Calculated properties

| formula | system | method | remark | (+1/0) charge transition level above the VBM of amorphous In2O3 [eV] |
|---|---|---|---|---|
| substitutional aluminum (Al_In) with additional fluorine near the a-HfO2/a-In2O3 heterointerface | at a depth of 0.3 Å in amorphous In2O3 from interface 1 | TASK | one site in one model; one charge is only metastable; the glass itself may hold the carrier; the passivant doesn't stay bonded at the defect; includes a wider rearrangement of the stack; involves a charge at which the stack's own anions bond to each other; its depth differs with its charge; the same calculation in HSE06 missed its lab check | -0.19 |